Compound  System  Functional  Remark  Isotropic ¹¹⁵In hyperfine coupling [MHz]  Principal ¹¹⁵In hyperfine value (smallest in size) [MHz]  Principal ¹¹⁵In hyperfine value (middle in size) [MHz]  Principal ¹¹⁵In hyperfine value (largest in size) [MHz]
amorphous InGaZnO4 quenched at 3 K/ps  In atom (neighbours O at 2.16, 2.16, 2.17, 2.22, 2.22 and 2.24 Å; nearest metal Ga at 3.05 Å; 5.52 Å from the defect) at an O vacancy holding one H (charge 0; as H on metal; the missing O was bonded to 2 In, 1 Ga and 1 Zn; nearest metals In at 1.6 Å, Ga at 2.3 Å, Zn at 2.3 Å, In at 2.4 Å and Ga at 3.4 Å)  HSE06 on r2SCAN geometries  not checked against measurements; a learned potential made the glass; it may ionize in a larger cell; this method's Ga and In couplings were 30 to 70% too small in two measured radicals; the isotropic part lacks core polarization; this form is never the stable one in HSE06  81.8  81.2  81.3  82.9